{"compound": "Ra2CmF8", "space_group": "C2/m", "method": "HSE06", "calculated E_g^dir [eV]": 2.14, "calculated fundamental gap including spin–orbit effects [eV]": 1.97}
{"compound": "Y2InO4Br", "space_group": "Cmcm", "method": "r²SCAN", "effective mass of electrons [mₑ]": 0.43}